cubic yttrium oxide, substitutional Sb on the Y site, charge +1, spin 1/2, on the Y site with 6 O at a mean 2.28 Å, about C3 symmetry, nucleus: Y with 6 O at 2.27 to 2.31 Å, 5.3 Å from the atom with the most spin, mean of 3 alike / PBEsol on HSE06 geometries (remark: this charge is never the stable one; the isotropic part lacks core polarization) / isotropic hyperfine constant a of yttrium-89 -2.00 MHz / Y-89 axial HFCC b (A∥ = a_iso + 2b) -0.06 MHz